Calculated properties

crystal & space group & theory & intensity reflection coefficient at 450 nm [%] & intensity reflection coefficient at 550 nm [%] & intensity reflection coefficient at 633 nm [%] & intensity reflection coefficient at 650 nm [%] \\
\hline
Ni2NbAl & Fm-3m & DFT-r2SCAN & 50 & 47 & 44 & 46 \\